Calculated properties

[PBE] HfZr4N5 [C2/m], applied [010]–[100] shear of +4.5%: calculated electronic band gap = 0.00 eV
[PBE] Cd6ZnS7 [Cm]: calculated electronic band gap = 1.24 eV
[rev-vdW-DF2] Sn7ZnO8 [Cm]: calculated electronic band gap = 0.49 eV
[PBE] AgDyO2 [I41/amd]: calculated electronic band gap = 0.00 eV
[PBEsol] Ti2CoAl3 [Pmm2]: calculated electronic band gap = 0.00 eV
[LDA] LaSc3N4 [Cmmm]: calculated electronic band gap = 0.00 eV
[HSE06@PBE] ZnAl2P2I2 [C2], +2% biaxial strain in the (001) plane: calculated electronic band gap = 1.68 eV
[PBEsol+D3(BJ)] In3GaS6 [R3], -1.5% equibiaxial strain in (0001): calculated electronic band gap = 0.38 eV
[PBE] EuMnO2 [R-3m] (remark: not the ground state): calculated electronic band gap = 0.00 eV
[HSE06@PBE] Sn3GeO8 [C2/m]: calculated electronic band gap = 2.70 eV
[GW (G0W0@PBE)] WS2 [P63/mmc], -1.2% uniaxial strain along [11-20]: calculated electronic band gap = 1.35 eV; vs experiment: unstrained WS2 (P63/mmc): band gap = 1.4 eV (bulk, indirect)
[PBE] 3R-LaCuO2: calculated electronic band gap = 2.54 eV